Q: What does rev-vdW-DF2 give for CH3NC(CH)N on the Al/Cu-terminated (101) facet of the θ phase of CuAl2?
A: The minimum bond length from adsorbed-species carbon to surface aluminum is 1.99 Å, the minimum bond length from adsorbed-species carbon to surface copper is 2.13 Å, the minimum bond length from adsorbed-species nitrogen to surface aluminum is 1.89 Å, the longest intra-adsorbate C-H bond length is 1.10 Å, the intramolecular C–C bond length of the adsorbed species is 1.41 Å and the longest intra-adsorbate C-N bond length is 1.45 Å.